DFT results

non-SCC DFTB (tight binding) gives SiO2 (P6422, hexagonal) ((0001)-plane biaxial strain: -1.6%) a strain energy of 2.862 meV per atom and a mean biaxial stress (tension positive) of -2.196 GPa. r2SCAN gives ZrNb5N6 (Cmmm, orthorhombic) (external pressure of 9 GPa) a mean atomic volume of 11 Å^3/atom.